Within r2SCAN, AgCuScF6 (C2/c) (T = 300 K) is found to have a median mean free path Λ of thermal energy carriers of 3.1 nm, a median group velocity of heat-carrying phonons of 1.5 km s⁻¹ and a κ-weighted median phonon relaxation time of 2.1 ps.

Within r2SCAN, LaBiO4 (C2/c) (T = 600 K) is found to have a median mean free path Λ of thermal energy carriers of 12 nm, a median group velocity of heat-carrying phonons of 2.4 km s⁻¹ and a κ-weighted median phonon relaxation time of 4.5 ps.

Within r2SCAN, BaCaAl4O8 (Imm2) (T = 600 K) is found to have a median mean free path Λ of thermal energy carriers of 4.5 nm, a median group velocity of heat-carrying phonons of 2.7 km s⁻¹ and a κ-weighted median phonon relaxation time of 2.2 ps.

Within r2SCAN, CuCdAlS3 (Cm) (at 300 K) is found to have a median mean free path Λ of thermal energy carriers of 160 nm, a median group velocity of heat-carrying phonons of 2.6 km s⁻¹ and a κ-weighted median phonon relaxation time of 51 ps.

Within r2SCAN+rVV10, GeTeSe (P1) (T = 600 K) is found to have a median mean free path Λ of thermal energy carriers of 6.0 nm, a median group velocity of heat-carrying phonons of 1.5 km s⁻¹ and a κ-weighted median phonon relaxation time of 4.0 ps.

SrZnMnF6 (P312) (T = 300 K) was studied in r2SCAN+U, where its median mean free path Λ of thermal energy carriers equals 15 nm, its median group velocity of heat-carrying phonons equals 2.4 km s⁻¹ and its κ-weighted median phonon relaxation time equals 5.7 ps.

spinel Lu2MnS4 (T = 600 K) was studied in r2SCAN, where its median mean free path Λ of thermal energy carriers equals 91 nm, its median group velocity of heat-carrying phonons equals 2.1 km s⁻¹ and its κ-weighted median phonon relaxation time equals 34 ps.

ScO2 (C2/m) (T = 300 K) was studied in r2SCAN, where its median mean free path Λ of thermal energy carriers equals 27 nm, its median group velocity of heat-carrying phonons equals 4.4 km s⁻¹ and its κ-weighted median phonon relaxation time equals 5.8 ps.

Cr2GaC (P63/mmc) (at 600 K) was studied in r2SCAN, where its median mean free path Λ of thermal energy carriers equals 10 nm, its median group velocity of heat-carrying phonons equals 3.0 km s⁻¹ and its κ-weighted median phonon relaxation time equals 3.3 ps.

CaLaNS (R3m) (T = 600 K) was studied in r2SCAN, where its median mean free path Λ of thermal energy carriers equals 9.9 nm, its median group velocity of heat-carrying phonons equals 2.7 km s⁻¹ and its κ-weighted median phonon relaxation time equals 3.4 ps.

SrMn2(PO4)2 (R-3) (at 300 K) was studied in r2SCAN+U, where its median mean free path Λ of thermal energy carriers equals 3.2 nm, its median group velocity of heat-carrying phonons equals 2.3 km s⁻¹ and its κ-weighted median phonon relaxation time equals 1.3 ps.

Within r2SCAN+U, CoAs2O6 (P-31m) (T = 600 K) is found to have a median mean free path Λ of thermal energy carriers of 18 nm, a median group velocity of heat-carrying phonons of 3.8 km s⁻¹ and a κ-weighted median phonon relaxation time of 4.8 ps.

NASICON-type RbTi2(PO4)3 (T = 600 K) was studied in r2SCAN, where its median mean free path Λ of thermal energy carriers equals 0.94 nm, its median group velocity of heat-carrying phonons equals 2.3 km s⁻¹ and its κ-weighted median phonon relaxation time equals 0.43 ps.

MoO3 (R3c) (T = 300 K) was studied in r2SCAN, where its median mean free path Λ of thermal energy carriers equals 10 nm, its median group velocity of heat-carrying phonons equals 3.0 km s⁻¹ and its κ-weighted median phonon relaxation time equals 3.2 ps.

GdMoN3 (C2/c) (at 300 K) was studied in r2SCAN, where its median mean free path Λ of thermal energy carriers equals 32 nm, its median group velocity of heat-carrying phonons equals 2.5 km s⁻¹ and its κ-weighted median phonon relaxation time equals 12 ps.

Within r2SCAN, antifluorite Ca2Si (T = 600 K) is found to have a median mean free path Λ of thermal energy carriers of 17 nm, a median group velocity of heat-carrying phonons of 3.8 km s⁻¹ and a κ-weighted median phonon relaxation time of 4.2 ps.

MnVF4 (Cmmm) (at 300 K) was studied in r2SCAN+U, where its median mean free path Λ of thermal energy carriers equals 17 nm, its median group velocity of heat-carrying phonons equals 2.9 km s⁻¹ and its κ-weighted median phonon relaxation time equals 5.4 ps.

Within r2SCAN, thortveitite-type In2Si2O7 (T = 600 K) is found to have a median mean free path Λ of thermal energy carriers of 25 nm, a median group velocity of heat-carrying phonons of 3.4 km s⁻¹ and a κ-weighted median phonon relaxation time of 5.9 ps.

Lu2Hf2O7 (C2/m) (T = 300 K) was studied in r2SCAN, where its median mean free path Λ of thermal energy carriers equals 33 nm, its median group velocity of heat-carrying phonons equals 2.5 km s⁻¹ and its κ-weighted median phonon relaxation time equals 12 ps.

trirutile Cr2WO6 (T = 600 K) was studied in r2SCAN+U, where its median mean free path Λ of thermal energy carriers equals 59 nm, its median group velocity of heat-carrying phonons equals 3.8 km s⁻¹ and its κ-weighted median phonon relaxation time equals 12 ps.

PdGeF6 (P-31c) (T = 300 K) was studied in r2SCAN, where its median mean free path Λ of thermal energy carriers equals 48 nm, its median group velocity of heat-carrying phonons equals 2.6 km s⁻¹ and its κ-weighted median phonon relaxation time equals 18 ps.

Within r2SCAN+rVV10, Zn2TeSe (P3m1) (at 300 K) is found to have a median mean free path Λ of thermal energy carriers of 90 nm, a median group velocity of heat-carrying phonons of 1.9 km s⁻¹ and a κ-weighted median phonon relaxation time of 45 ps.

Within r2SCAN+U, FeSbO2F2 (C2/c) (T = 600 K) is found to have a median mean free path Λ of thermal energy carriers of 12 nm, a median group velocity of heat-carrying phonons of 2.7 km s⁻¹ and a κ-weighted median phonon relaxation time of 4.3 ps.

Within r2SCAN, CuWO3F2 (P21/m) (T = 300 K) is found to have a median mean free path Λ of thermal energy carriers of 10 nm, a median group velocity of heat-carrying phonons of 2.4 km s⁻¹ and a κ-weighted median phonon relaxation time of 4.1 ps.